First-principles data

At the r²SCAN level, monoclinic YWN3 (#12) shows an energy above hull of 75 meV/atom, a cohesive energy of 6.44 eV/atom, a density of 7.25 g/cm³ and a formation energy with spin-orbit coupling of -1.137 eV/atom.